{"compound": "Co2GaY2", "space_group": "Cmmm, no. 65", "system": "(100) facet, film thickness 7.4 Å", "method": "DFT-HSE06", "DOS within ~0.2 eV of EF [states/eV per atom]": 0.431, "spin polarization ratio near the Fermi energy [%]": 17.09, "max. atomic spin moment ms [Bohr magnetons]": 1.724}
{"compound": "Al2RhRu", "space_group": "Fm-3m, no. 225", "method": "HSEsol", "DOS within ~0.2 eV of EF [states/eV per atom]": 0.206, "average Fermi velocity [10⁵ m/s]": 10.99}
{"compound": "Ir5InGa4", "space_group": "P4/mmm", "method": "r2SCAN+SOC", "DOS within ~0.2 eV of EF [states/eV per atom]": 0.250}
{"compound": "RhRuTiZn", "space_group": "F-43m, no. 216", "system": "(110) facet, film thickness 4.3 Å", "method": "r2SCAN+SOC", "DOS within ~0.2 eV of EF [states/eV per atom]": 0.884}